| formula | space group | theory | bulk modulus B_0 [GPa] |
|---|---|---|---|
| Nb4Al4Si4C11 | P3m1 | r2SCAN | 230 |
| ordered Ga0.25Al0.75N | I-42m | r2SCAN | 207 |